Formula  System  Method  Remark  Smallest bonded O–La distance [angstrom]  Maximum bond distance r<sub>max</sub>(O–La) [angstrom]  Distance from surface O to the bonded C atom of the adsorbate [angstrom]
clean (0001) surface of hexagonal La<sub>2</sub>O<sub>3</sub>  surface O atom (bonded to 3 La, and to C of the adsorbate; 0.5 Å above the adsorbate-free surface's top heavy atom) beside intact adsorbed acetic acid, 0.83 nm⁻² coverage  r²SCAN+rVV10  at best metastable, as a reacted form is lower  2.45  2.63  1.42